First-principles data

We ran r2SCAN+D3(BJ)-ATM on the (100) YRh₂Zn₂ surface in P4/mbm, tetragonal (10.8 Å film) and found that its work function is 4.43 eV.